First-principles data

HfSn2GeO8 (Cmm2) (-1.5% uniaxial strain along [100]) was studied in DFT (LDA), where its calculated direct band gap equals 2.109 eV.